First-principles data

ErPt2Si (space group Pnma)
functional: r²SCAN
states at Fermi level with spin-orbit coupling: 0.34 per eV per atom

Y2Cu3Si (space group Pmm2)
functional: r²SCAN
bulk modulus: 91 GPa

CrB-type TiB
functional: r²SCAN
bulk modulus: 216 GPa

Cr₂AlC (space group R3m)
functional: r²SCAN
remark: metallic, and in good metals electrons carry most of the heat
bulk over shear modulus: 1.29
longitudinal sound speed: 8.06 km/s
transverse sound speed: 4.97 km/s
mean sound speed: 5.48 km/s
Debye temperature: 729 K
minimum lattice thermal conductivity: 2.0 W/(m K)
lab value: Cr2AlC (211 MAX phase, P63/mmc): longitudinal speed of sound = 7550 m/s, transverse speed of sound = 4770 m/s, Debye temperature = 644 K (from elastic constants)

Rb₂Ba₂IrO₆ (space group C2/m)
functional: r²SCAN
sizes of spin moments (with spin-orbit coupling, Ir): 1.12 μB
sizes of spin moments (with spin-orbit coupling, O): 0.17 μB

NiCr2V3(PO4)6 (space group P1)
functional: HSE
calculated least direct gap: 1.79 eV

Y₂ScAgC (space group P4/mmm)
functional: r²SCAN
electrons per atom (filled shells, C 2p): 3.5
band centre from the Fermi level (filled shells, C 2p): -2.15 eV

YScSb (space group P4/nmm)
functional: r²SCAN
calculated band gap with spin-orbit coupling: 0.00 eV

CuPtF₆ (space group P-1)
functional: r2SCAN shifted to the HSE06 gap
onset of direct absorption at 1 per μm: 3.57 eV
calculated onset above band gap: 0.03 eV
onset of direct absorption at 10 per μm: 4.40 eV
direct absorption at 589 nm: 0.00 per μm
efficiency of an ideal solar cell 0.5 μm thick by direct absorption: 0.9 %

In₂SiSe₃ (space group P-1)
functional: r2SCAN+rVV10
shear modulus: 9.7 GPa
Young's modulus: 24.9 GPa
Poisson ratio: 0.28
density: 4.96 g/cm³
hydrostatic bulk modulus: 18.6 GPa
universal anisotropy index: 1.1

Cs₆K₇ (space group P6₃/mmc)
functional: r²SCAN
energy of formation: 0.00 eV/atom

Pr₁₂Re₅C₁₅ (space group P-62m)
functional: r²SCAN
wavelength (dip in reflectance): 600 nm
reflectance (dip in reflectance): 41 %

Sc₄SeS₃ (space group Pm-3m)
functional: r²SCAN
mean Bader charge (Sc): 1.61 e
mean Bader charge (Se): -1.57 e
mean Bader charge (S): -1.62 e

CaGaBi₂ (space group P4/nmm)
functional: r2SCAN+rVV10
interband ε2 (0.5 eV): 38
interband ε2 (0.75 eV): 24
interband ε2 (1 eV): 17
interband ε2 (1.25 eV): 15
interband ε2 (1.5 eV): 20
interband ε2 (2 eV): 35

Ba5Al2Sn5 (space group C2/m)
functional: r²SCAN
electrons per atom (filled shells, Ba 5p): 6.0
band centre from the Fermi level (filled shells, Ba 5p): -13.92 eV
electrons per atom (filled shells, Al 3p): 2.4
band centre from the Fermi level (filled shells, Al 3p): -2.70 eV
electrons per atom (filled shells, Sn 5s): 1.6
band centre from the Fermi level (filled shells, Sn 5s): -6.83 eV

Y8As4PSe3 (space group R-3m)
functional: r²SCAN
interband ε2 (3 eV): 8.3
interband ε2 (5 eV): 8.9

Ti₂IrTe₆ (space group C2/m)
functional: r2SCAN+rVV10
energy of formation: -0.62 eV/atom

Sr5InAl8 (space group R-3m)
functional: r²SCAN
mean Bader charge (Sr): 1.25 e
mean Bader charge (In): -1.02 e
mean Bader charge (Al): -0.65 e

CoAuSb₆ (space group C2/m)
functional: r2SCAN+rVV10
mean Bader charge (Co): -0.19 e
mean Bader charge (Au): -0.65 e
mean Bader charge (Sb): 0.14 e

RbTlAgCl₆ (space group C2)
functional: r2SCAN+rVV10
electrons per atom (filled shells, Rb 4p): 6.0
band centre from the valence band top (filled shells, Rb 4p): -8.99 eV
electrons per atom (filled shells, Tl 6s): 1.0
band centre from the valence band top (filled shells, Tl 6s): -6.30 eV
electrons per atom (filled shells, Tl 6p): 1.3
electrons per atom (filled shells, Ag 4d): 9.5

TlAg2CrF8 (space group P2/m)
functional: HSE
calculated band gap: 2.11 eV

C₁₂H₁₈NiO₄ (space group P-1)
functional: HSE
calculated band gap: 3.65 eV

NaYSiO₄ (space group Pnma)
functional: r²SCAN
mean Bader charge (Na): 0.88 e
mean Bader charge (Y): 2.30 e
mean Bader charge (Si): 3.30 e
mean Bader charge (O): -1.62 e

CaPtF₆ (space group P-31c)
functional: r²SCAN
bulk over shear modulus: 1.79
longitudinal sound speed: 2.87 km/s
transverse sound speed: 1.62 km/s
mean sound speed: 1.81 km/s
Debye temperature: 221 K
minimum lattice thermal conductivity: 0.57 W/(m K)